Simulation summary

When BiScO3 (space group R3c) is calculated with DFT (r2SCAN), the calculated density is 7.29 g/cc, the signed distance to the hull of all other phases (positive above) is 26 meV atom⁻¹ and the atomization energy per atom is 5.49 eV atom⁻¹.
We ran DFT (r2SCAN) on a (110)-oriented Sc₂Ti₂O₇ surface (space group Fd3̄m) (remark: perhaps lowered by a distortion) and found that its surface energy σ is 1.01 J m⁻².